First-principles data

Formula	Symmetry	Case	Functional	Remark	Result
TMS-silylated amorphous SiO₂ with 2.1 O-SiMe3 and 2.1 OH per nm²	-	O atom (in C2HF3O2; bonded to H and C; donating an H bond to O) of reacted CF3COOH (turned into C3H4F3O2 (with CH3 from the slab, on Si)), at a coverage of 0.69/nm²	r²SCAN+rVV10	one small patch, and a learned potential made the glass; the surface is metastable, as it has a lower form; other products may be lower	bond length O-H 0.97 Å; bond length O-C 1.40 Å; hydrogen-bond length from H to its acceptor (donated to O) 2.07 Å; height above the adsorbate-free surface's top heavy atom -1.4 Å
monoclinic hafnium oxide	P2₁/c	strontium substitutional on hafnium, charge -1, spin 1/2, about C1 symmetry, nucleus: Sr with 7 O at 2.28 to 2.48 Å, part of the defect, 2.38 Å from the atom with the most spin	r²SCAN on HSE06 geometries	this charge is never the stable one; the isotropic part lacks core polarization	isotropic ⁸⁷Sr hyperfine coupling a -21.8 MHz; axial ⁸⁷Sr hyperfine coupling b (A∥ = a + 2b) -5.82 MHz
reaction Ru(CH2CHCH2)2(cod)* + O* → Ru(CH2CHCH2)(CH2CHCH)(cod)* + OH* on Ru(0001) precovered with 7.5 O per nm²	-	1.59 nm² cell, cod: 1,5-cyclooctadiene	RPBE//rev-vdW-DF2	the clean surface's cell may differ in width	energy of the transition state less that on the clean surface, both relative to the gas 0.63 eV
amorphous Ga₂O₃	-	Ga atom (bonded to 4 O; 3.89 Å from the defect) at interstitial H (charge -1; as a hydroxyl; nearest metals Ga at 2.4 Å, Ga at 2.6 Å, Ga at 2.8 Å, Ga at 2.8 Å and Ga at 2.9 Å)	r²SCAN	not checked against measurements; a learned potential made the glass; metals trap two of the electrons; without the cell's charged background, about 0.2 eV higher per unit of positive charge; with the core hole its sign may differ	initial-state Ga 1s binding-energy shift (relative to its element's mean in the defect-free film) 0.21 eV; initial-state Ga 1s binding-energy shift (relative to the same atom without the defect) 0.10 eV
amorphous indium zinc oxide with an atomic In:Zn ratio of 1:3	-	Zn atom (bonded to 4 O at 1.94 to 2.04 Å), pristine, quenched model 7	LAK on r²SCAN geometries	such values missed their lab check; a learned potential made the glass	quadrupole coupling C_Q of ⁶⁷Zn 18.2 MHz
amorphous In-Ga-Zn-O (In:Ga:Zn = 2:3:1)	-	Ga atom (with a share of the trapped electrons; neighbours O at 1.86, 1.88 and 1.94 Å; nearest metal In at 3.07 Å; 1.67 Å from the defect) at an O vacancy (charge 0; the missing O was bonded to 2 In and 2 Ga; nearest metals Ga at 1.7 Å, In at 1.9 Å, Ga at 2.6 Å, In at 2.7 Å and Ga at 3.6 Å)	r²SCAN	a learned potential made the glass	gain of s electrons in the atom's sphere (relative to the same atom without the defect) 0.08
a free-standing (001) film of 6 cation layers cut from polar orthorhombic (Pca21) ZrO2	-	polar axis c, 1×2 cell, with 2 × (OH⁻ added on the positive face and H⁺ added on the negative face), doped with 2 Y for Zr and 1 O vacancy per 53 Å² cell, dopants in the outermost cation layer at the polarization's positive face	r²SCAN on r²SCAN+rVV10 geometries	not checked against measurements; includes a lasting rearrangement of the host	solution energy (taking up bixbyite Y2O3 and giving off monoclinic ZrO2) -0.218 eV per Y
Si(100)-(2×1), with one H on each dimer atom	-	band of the Si-H stretch of SiH bonded to three Si (4 modes per cell) at the reacting site before the step Si-H* + Mo(NtBu)2(NMe2)2 → Si-Mo(NtBu)2(NMe2)* + HNMe2, 1.2 nm² cell	rev-vdW-DF2	-	harmonic wavenumber (intensity-weighted mean) 2082 cm-1
Ru at the Σ3 (111)[1-10] symmetric tilt grain boundary (coherent twin) in fcc Rh	-	1.33 solute atoms per nm²	PBEsol	the same calculation in r2SCAN missed its lab check; the solute's site lies off the boundary plane	segregation energy from its most stable site in bulk Rh (negative if bound) (most stable site) -0.02 eV
oxygen vacancy in amorphous In–Si–Zn–O (In:Si:Zn = 3:1:2)	-	mean over 6 sampled sites, local environment of O: 3 In + 1 Zn	HSE06	a learned potential made the glass; not checked against measurements	lowest single-hop barrier (charge +2, the vacancy moves) 0.69 eV
AlN(10-10), with one NH2 on each top Al and one H on each top N	-	reaction N-H* + N-Ta(NH2)4* → (N)2Ta(NH2)3* + NH3 (condensation; following N-H* + TaCl5 → N-TaCl4* + HCl and then N-TaCl4* + NH3 → N-TaCl3(NH2)* + HCl and then N-TaCl3(NH2)* + NH3 → N-TaCl2(NH2)2* + HCl and then N-TaCl2(NH2)2* + NH3 → N-TaCl(NH2)3* + HCl and then N-TaCl(NH2)3* + NH3 → N-Ta(NH2)4* + HCl; the grafted Ta is bonded to one N of the surface), 0.93 nm² cell	ωB97M-V//r²SCAN+rVV10	not checked against measurements; a surface group had already gained or lost an atom, unlike in the equation; the starting fragment isn't quite the equation's	activation barrier (from an intermediate) 0.66 eV; reverse barrier (from an intermediate) 0.54 eV
sapphire (alumina)	-	manganese substitutional on aluminum, defect charge -1, electron spin 5/2, point symmetry ~C3	HSE06	-	net spin on all the Al atoms 0.03 electrons; net spin on all the Mn atoms 4.57 electrons; net spin on all the O atoms 0.40 electrons